{"compound": "strontium hafnate (SrHfO₃)", "space_group": "R3̄", "method": "PET-OMAD-S (machine-learned potential)", "atomic volume [Å³/atom]": 14.5}